First-principles data

| Formula | Theory | Remark | Activation energy for migration of the Al–vacancy pair on Ru sites along [1-210] [eV] | Activation energy for migration of the Al–vacancy pair on Ru sites along [10-1-4] [eV] |
|---|---|---|---|---|
| Al diffusion along the (20-21)[1-210] symmetric tilt grain boundary in hcp Ru | GGA-PBEsol | the same calculation in r2SCAN missed its lab check | 1.25 | 2.81 |